DFT results

Calculations on monoclinic Mn2FeNi2 in C2/m, no. 12 with DFT-r2SCAN (remark: doubtful: the cells may be in different spin or electronic states, so their differences needn't come from the stated change) yield a density of states within about 0.4 eV of the Fermi level of 1.076 states/eV per atom and a spin polarisation near the Fermi level of -18.99 %.
Calculations on monoclinic Sc3Ir6AlGa20 in C2, no. 5 with r²SCAN-L yield a density of states within about 0.4 eV of the Fermi level of 0.423 states/eV per atom.
Calculations on cadmium on the palladium site (12-fold site) in tetragonal HfPd5Al in P4/mmm, no. 123 (1 in 20) with HISS yield a density of states within about 0.4 eV of the Fermi level of 0.114 states/eV per atom.
Calculations on monoclinic Y5HfP6 in C2/m, no. 12 with DFT-HSE06 yield a density of states within about 0.4 eV of the Fermi level of 0.140 states/eV per atom.
With DFT-HSE06, we obtain for a neutral Ag-on-Mg antisite in MgAgZn2Se4 in I-42m (32-atom cell) a density of states within about 0.4 eV of the Fermi level of 0.436 states/eV per atom.
Calculations on monoclinic Ca2YO3 in C2/m, no. 12 with DFT-HSE06 yield a density of states within about 0.4 eV of the Fermi level of 0.163 states/eV per atom.
With vdW-DF2, we obtain for manganese on the silver site (3-fold site) in trigonal Ag5Bi2O6 in P-31m, no. 162 (1 in 15) a density of states within about 0.4 eV of the Fermi level of 0.137 states/eV per atom, a spin polarisation near the Fermi level of -13.06 %, a net spin moment of the cell of 2.938 μB and a largest spin moment on one atom of 2.424 μB.
Calculations on silver on the lead site in tetragonal PtPb2 in I4/mcm, no. 140 (1 in 16) with r²SCAN+rVV10 yield a density of states within about 0.4 eV of the Fermi level of 0.456 states/eV per atom.
With BEEF-vdW, we obtain for CsK3Hf4Te8 in R3m a density of states within about 0.4 eV of the Fermi level of 0.512 states/eV per atom and an energy of mixing from KHfTe2 and CsHfTe2 in the R3m structure of 7.730 meV/atom.
With DFT-r2SCAN, we obtain for ScNi2Si in P63/mmc a density of states within about 0.4 eV of the Fermi level of 0.481 states/eV per atom.
Calculations on a neutral Ni-on-Cu antisite in Ru2NiCuAl2 in P4mm (24-atom cell) with DFT-r2SCAN yield a density of states within about 0.4 eV of the Fermi level of 0.881 states/eV per atom.
Calculations on europium on the strontium site in tetragonal SrZn2Al6 in P4/mmm, no. 123 (1 in 4) with DFT-PBEsol yield a density of states within about 0.4 eV of the Fermi level of 0.556 states/eV per atom, a spin polarisation near the Fermi level of 24.63 %, a net spin moment of the cell of 6.992 μB and a largest spin moment on one atom of 6.745 μB.